r²SCAN with HSE06 band edges gives a film of gadolinium monosilicide on indium arsenide (001) (remark: this method failed a lab check: a barrier's change between two contacts on one III–V crystal; this method failed a lab check: a barrier's change between two nitrides or other such compounds on Si or Ge; 4f levels left out) an electron barrier of -0.53 eV and a hole barrier of 0.78 eV. r²SCAN+rVV10 with HSE06 band edges predicts that the cubic scandium arsenide (100)/L-Mg₂NF(001) interface (remark: this method failed a lab check: a barrier's change between two metals on one substrate) has an electron barrier of 2.08 eV and a hole barrier of 1.59 eV.